Computed values

An O atom (bonded to 3 Ga at 1.85 to 1.94 Å) in amorphous oxide with a metal composition of In:Ga:Zn = 1:4:1 (pristine structure from quench run 1) was studied in HSE06 on r2SCAN geometries (remark: such values missed their lab check; a learned potential made the glass), where its ¹⁷O quadrupole coupling constant (C_Q) equals 5.25 MHz.